According to HISS, the fluorine-on-oxygen substitutional defect in InGaZnO4 (amorphous, 3 K/ps cooling) (original O-site coordination: 1 Ga + 2 In at 1.84, 2.06 and 2.12 Å, respectively) (remark: a learned potential made the glass; not checked against measurements; one site in one model) has an E_CBM - E(+/-) of -0.46 eV.